At the PET-MAD-S 1.6 (machine-learned potential) level, SnGa₂MgAs₄ [I4̄2m, No. 121] (remark: without LO-TO splitting) shows a top zone-centre optical mode of 323 cm-1. At the r2SCAN meta-GGA level, ZrHfFe₂Mn₂Si₄ [C222, No. 21] (+3.6% shear strain between [010] and [001]) (remark: without LO-TO splitting) shows a top zone-centre optical mode of 514 cm-1. According to r2SCAN+D3(BJ), ZrSn₄S₅Se₅ [P3m1, No. 156] has a calculated E_g of 0.80 eV. According to OFR2, ULi₃O₄ [I4/mmm, No. 139] (+3% uniaxial strain along [100], other dimensions held) has a magnetic moment of 0.12 μB/atom. According to MS2, Ru₃LuB [Pm3̄m, No. 221] has a formation energy from the elements of -0.26 eV/atom. According to DFT-LDA, GaInAu₂Te₄ [P1, No. 1] (remark: doubtful: it includes the strain energy of another functional's geometry) has a mixing enthalpy with respect to P1 AuGaTe₂ and P1 AuInTe₂ of -21.99 meV atom⁻¹. At the DFT (PBEsol) level, AlCu [Pnma, No. 62] (remark: without LO-TO splitting) shows a top zone-centre optical mode of 357 cm-1. At the HSE06 hybrid DFT level, MnCa₂O₃ [Immm, No. 71] shows a volume per atom of 12.8 Å³ per atom. At the MACE-MPA-0 (machine-learned potential) level, SnPdLuLi [F4̄3m, No. 216] shows a volume per atom of 18.3 Å³ per atom. According to HSE06 hybrid DFT, ZnIn2GeN4 [Pm] has a calculated lowest direct bandgap of 0.964 eV. According to DFT (PBEsol), InGaSTe [Pm] (+2% biaxial strain in the (001) plane) has a wavenumber of the lowest-lying optical phonon at the Brillouin zone centre (negative if imaginary) of 39.58 cm-1. At the DFT (PBEsol) level, ordered Ta₁.₅Nb₁.₅Pt [R32, No. 155] shows a bulk modulus K of 233 GPa. At the r2SCAN meta-GGA level, YZrCu2Sn2 [P-6m2] shows a D(E) averaged from about 0.2 eV below to about 0.2 eV above E_F of 0.340 states/eV per atom. At the r2SCAN meta-GGA level, NbTaBa₂O₇ [Cm, No. 8] shows an effective mass of electrons of 0.56 m₀. According to r2SCAN meta-GGA, ScMg₄Sr [F4̄3m, No. 216] (+0.8% uniaxial strain along [110]) has a wavenumber of the lowest-lying optical phonon at the Brillouin zone centre (negative if imaginary) of 116.7 cm-1. At the LAK level, Hg₂SrGe₂ [I4/mmm, No. 139] shows a calculated E_g of 0.00 eV. According to TASK, ordered HgSe₀.₂₅Te₀.₇₅ [Pm, No. 6] has a calculated E_g of 0.00 eV. According to DFT (PBEsol), Zr6AlGa2N3 [C2/m] has a D(E) averaged from about 0.4 eV below to about 0.4 eV above E_F of 0.369 states/eV per atom. At the PET-OMAD-S (machine-learned potential) level, AlAuZr [P6₃/mmc, No. 194] (-3% uniaxial strain along [11-20]) (remark: without LO-TO splitting) shows a top zone-centre optical mode of 350 cm-1. At the vdW-DF level, Zn₃Au₂Sr₂Si₃ [C2, No. 5] shows a formation energy from the elements of -0.35 eV/atom. At the DFT (PBEsol) level, Pb₃SiGe₄ [Pmm2, No. 25] shows a bulk modulus K of 48 GPa. At the optB88-vdW level, ScK₂F₅ [P4/mmm, No. 123] shows an effective mass of electrons of 0.63 m₀. At the PET-MAD-S 1.6 (machine-learned potential) level, ZnMgK₂F₆ [Fm3̄m, No. 225] shows a v_t (polycrystal) of 3.538 km s⁻¹ and a θ_D from the mean sound velocity of 499.8 K. According to PET-OMAD-S (machine-learned potential), RbIn4I5 [I4/m] (+1.5% biaxial strain in the (001) plane) has a strain energy E_s of 2.413 meV atom⁻¹ and an average in-plane normal stress (+ tensile, − compressive) of 0.604 GPa. At the HSE06 hybrid DFT level, CuCoBaP₂ [I4̄m2, No. 119] shows a formation energy from the elements of -0.51 eV/atom. At the HSE03 level, Hg2Cd4TeSSe4 [Cm] shows a calculated E_g of 0.48 eV. According to r2SCAN meta-GGA, NbFr₂SeI₄Cl [I4mm, No. 107] (remark: doubtful) has a reciprocal of the direction-averaged inverse hole effective mass of 0.865 m₀. According to r2SCAN meta-GGA, Co₃IrSi₄ [R3, No. 146] has an a of 6.343 angstrom, a lattice parameter c of 7.800 angstrom, a mass per unit volume of 8.823 g/cm³ and an avg. NN distance r_NN of 2.324 angstrom. At the HSE06 hybrid DFT level, Y₂Sc₃N₅ [Immm, No. 71] shows a calculated E_g of 0.92 eV. At the DFT-LDA level, Ni₂LaP₂ [I4/mmm, No. 139] (at 2.5 GPa) shows a D(E) averaged from about 0.2 eV below to about 0.2 eV above E_F of 0.354 states/eV per atom. According to r2SCAN-L, PbSn₃Rh₂ [Fmm2, No. 42] (at 12 GPa) has a calculated E_g of 0.00 eV. At the r2SCAN+D3(BJ) level, ScGaLi₂O₄ [P2/m, No. 10] shows a wavenumber of the lowest-lying optical phonon at the Brillouin zone centre (negative if imaginary) of 128.6 cm-1, a relative permittivity ε_r (electronic contribution, averaged over directions) of 3.721 and a directionally averaged long-wavelength refractive index of 1.929.